Calculated properties

Crystal; Case; Theory; Remark; Result
otherwise clean Si(001)-2×1 with rebonded SB steps; reaction Br* + H* → HBr(g) (recombinative desorption) at the two atoms of the upper terrace's last dimer (Si-Br and Ge-H), 4.73 nm² cell; rev-vdW-DF2//r2SCAN+rVV10; "not checked against measurements; a structure isn't fully relaxed; other bonds change too; the steps were kept buckled, though a level form with spins is lower in some methods"; "overall reaction energy, products separated 2.13 eV; product desorption energy 0.07 eV"
Ta(110) with a terrace Cl coverage of 0.8 nm⁻²; etch step *TaCl + *Cl → TaCl2(g) (the Ta is an adatom, and takes Cl from the terrace), 1.23 nm² surface cell; r2SCAN+rVV10; "not checked against measurements; the open-shell product is less sure"; ΔE_rxn including desorption of the products 6.05 eV
the reaction [CH3][N]1[SiH2]2[N]([CH3])[C]12[CH3]* → cyclo[C(CH3)(NCH3)N(CH3)SiH2]* on Ni/Si-terminated NiSi(010) (axes b < a < c); -; RPBE//rev-vdW-DF2; "not checked against measurements; a bond is so stretched that an adsorbate may be little more than its pieces"; surface reaction energy ΔE, each adsorbate in its own cell 0.51 eV
Ru(10-10) with 4.4 F per nm² on its terrace; etch step *RuO3 + *F → RuO3F(g) (the Ru is an adatom, and takes F from the terrace), 0.92 nm² cell; rev-vdW-DF2//r2SCAN+rVV10; "not checked against measurements; its electronic state is in doubt; r2SCAN+rVV10's magnetism here may be an artefact"; ΔE_r for forming the adsorbed products, before they desorb -0.23 eV
Rh(acac)3 + O → Rh(acac)2 + CH3C(O)2CHC(CH3)O, all adsorbed on Rh(100); acac: acetylacetonate; r2SCAN+rVV10//rev-vdW-DF2; this method puts whole depositions too far uphill; surface reaction energy ΔE, each adsorbate in its own cell -1.50 eV
the reaction Ni(CO)4* → Ni(CO)3* + CO* on Al-terminated Ni2Al3(10-11); -; RPBE//rev-vdW-DF2; "this method puts whole depositions too far uphill; a bond is so stretched that an adsorbate may be little more than its pieces"; surface reaction energy ΔE, each adsorbate in its own cell -0.83 eV
the reaction RuCl2(CO)* → RuCl2* + CO* on Al/Ru-terminated RuAl(110); -; rev-vdW-DF2; this method puts whole depositions too far uphill; surface reaction energy ΔE, each adsorbate in its own cell -0.17 eV
MgF2(110); ligand transfer F* + SiHCl(CH3)2 → H* + SiFCl(CH3)2, which hands H to a top Mg atom (originally bonded to 5 F), 1.58 nm² surface cell; rev-vdW-DF2//r2SCAN+rVV10; "not checked against measurements; the ligand ends on another atom"; "energy of reaction between the separated reactants and the separated products 0.91 eV; E_des of the gaseous product 0.19 eV"